With r2SCAN, we obtain for an isolated Ir solute atom in orthorhombic BaRu2Ge2 (space group Fddd, no. 70) (remark: it replaces Ru; with a chemical potential of -0.4 eV for the replaced atom) a heat of solution from its element of -0.98 eV.